{"formula": "BOC(CH₃)(CHC(CH₃)(O))_ad → acac_ad + B_ad on ruthenium (101̄1)", "case": "acac: acetylacetonate", "xc": "rev-vdW-DF2", "remark": "this method missed its lab check; the barrier may be too low, as DFT didn't follow the whole path", "forward activation barrier from the adsorbed reactant [eV]": 1.04}
{"formula": "the reaction cyclo[CH2CH2CH2CH2CH2CH2]* → cyclo[CH2CH2CH2CH2CH2CH]* + H* on Mo(321)", "xc": "RPBE//rev-vdW-DF2", "remark": "the reactant is unbound in this method, so this means little", "forward activation barrier from the adsorbed reactant [eV]": 0.77}